Computed values

## Fe2Ir9Rh in P4/mmm, neutral Rh vacancy, simulation box of 48 atoms
r2SCAN results
remark: doubtful
net spin magnetization integrated over the cell: 26.98 μB